Calculated properties

Calculations on β-NaS (space group P63/mmc) (-3% biaxial strain in the (11-20) plane) with PBEsol (remark: doubtful) yield a low-frequency dielectric constant of 8.
With PBEsol, we obtain for SrPbTi₂O₆ (space group P4mm) (remark: without LO-TO splitting) a highest-frequency Γ mode without LO–TO splitting of 774 cm^-1.